crystal, case, functional, remark, result
BH3(a) → BH2(a) + H(a) on the Mo(110) surface with a preadsorbed fluorine density of 10.7 atoms/nm², slab cell with a surface area of 1.12 nm², rev-vdW-DF2, "this method missed its lab check on clean surfaces' barriers; the layer has a lower arrangement that the search missed; the layer rearranges into a higher form than its reference, and a lower one may exist; any barrier to entering the layer is left out", energy of the transition state relative to the gas-phase reactant -2.38 eV
conversion of adsorbed CH3CH2OH and adsorbed fluorine into adsorbed CH3CH2O and adsorbed HF on Ru(0001), -, harmonic transition-state theory on rev-vdW-DF2, this method missed its lab check on barriers; a lower minimum lies just before the saddle, "log10 of the forward rate constant in s⁻¹ (200 °C, per site at unit coverages) 11.8; log10 of the forward rate constant in s⁻¹ (300 °C, per site at unit coverages) 12.0; log10 of the forward rate constant in s⁻¹ (400 °C, per site at unit coverages) 12.2"
periodic (111) heterostructure of alternating SrTiO3 and LaScO3 perovskite layers, "P1 phase, 3/1 stacking of cation planes, no applied stress", HSE06 on r²SCAN+rVV10 geometries, not checked against measurements; its symmetry isn't settled, calculated band gap 4.14 eV
α-cristobalite SiO2(101) surface with a single-silanol density of 4.9 nm⁻², "reaction O-SiH(NMe2)2* + H2O → O-SiH(NMe2)(OH)* + HNMe2 (co-reactant's ligand exchange; following O-H* + SiH(NMe2)3 → O-SiH(NMe2)2* + HNMe2; the grafted Si is bonded to one O of the surface), in-plane supercell area 1.63 nm²", HSE06-D3(BJ)//r²SCAN+rVV10, not checked against measurements; other bonds change too; the by-product is still bonded, "reaction energy (from the separated reactants to the adsorbed products, before desorption) -0.24 eV; desorption energy of the gaseous product -0.15 eV"
dissociation of adsorbed SiI2OCH3 into SiIOCH3* and I* on Si-terminated TaSi2(10-12), -, harmonic transition-state theory on rev-vdW-DF2, this method missed its lab check on barriers, log10 of the forward rate constant in s⁻¹ (200 °C) 9.4; log10 of the forward rate constant in s⁻¹ (300 °C) 9.9; log10 of the forward rate constant in s⁻¹ (400 °C) 10.2
oxygen at the (11-21)[1-100] symmetric tilt grain boundary in hcp titanium, 1 solute atom per 0.74 nm², RPBE, the same calculation in r2SCAN missed its lab check, segregation energy from an interstitial site in bulk Ti (negative if bound) (most stable site) -0.08 eV
a-HfO2, "reaction Hf-O + H2O → Hf-OH + H-O of one molecule with one Hf-O bond, single typical site: bond length 2.48 Å, Hf under attack with 7 O neighbors, departing O with 3 Hf neighbors and angles to the bond of 96° and 138°", r²SCAN on r²SCAN+rVV10 geometries, not checked against measurements; a learned potential made the glass; other bonds change too; the search is unsure in glasses with a metal; includes a lasting rearrangement of the glass, energy of the molecule beside the bond before it reacts (relative to the free gas and the empty glass) 3.02 eV
"H-doped β-Ga2O3 (C2/m, 1.67% of O sites substituted, 9.5×10²⁰ cm⁻³)", "ordered array of neutral impurities, 3 nearest-neighbor Ga of which 1 tetrahedral, pure host's r2SCAN lattice, local symmetry C_s, spin-orbit coupling neglected", LAK on r²SCAN geometries, "the same calculation in HSE06 missed its lab check; another form is close in energy, and other methods may prefer it", optical effective mass along a (undoped host with as many electrons in rigid bands) 0.436 m_e; optical effective mass along b (undoped host with as many electrons in rigid bands) 0.425 m_e; optical effective mass normal to a and b (undoped host with as many electrons in rigid bands) 0.419 m_e
dissociation of adsorbed CHOH into adsorbed HCO and H on the Al/Ir-terminated IrAl(110) surface, -, RPBE//rev-vdW-DF2, not checked against measurements, reaction energy (each species adsorbed separately) -0.52 eV
anatase TiO2 with 2 Nd for Ti and 1 O vacancy in 12 formula units, "lowest arrangement found, stress-free, space group P1", r²SCAN+rVV10, not checked against measurements; the anatase cell is partly reconstructed; 4f levels left out, share of O in the valence band edge 0.94; share of Ti in the valence band edge 0.05; share of Ti in the conduction band edge 0.94; share of O in the conduction band edge 0.05
interstitial Ga atom in phosphosilicate glass with P/Si ratio 1/8, "charge state +1, averaged over the lowest-energy site in each cell", r²SCAN, the glass is a bond-switching model, Bader charge of Ga 0.87 e; net spin moment 0 μB
bare Cu(111) surface, "reaction [C4H10N]* + HfCp(NMe2)3 → NMe2* + [C4H10N]Hf(C5H5)(NMe2)2 (HfCp(NMe2)3 = (cyclopentadienyl)tris(dimethylamido)hafnium) at a full inhibitor layer of butylamine (bound by BuNH2 → C4H10N* + ½ H2; 6.1 per nm²), cell footprint 1.48 nm², gas pressure set to 10 Pa", transition-state theory on r²SCAN+rVV10, "not checked against measurements; a surface atom is drawn up, over an unknown barrier; an inhibitor lifts off the surface, over an unknown barrier; from a constrained structure, not a true saddle; with estimated vibrations", Arrhenius activation energy of the reaction from the adsorbed state (250 °C) 3.12 eV; log10 of the prefactor of the reaction from the adsorbed state in s⁻¹ (250 °C) 12.7; log10 of the rate constant of the reaction from the adsorbed state in s⁻¹ (250 °C) -17.3; log10 of the reaction probability per collision (250 °C) -32.9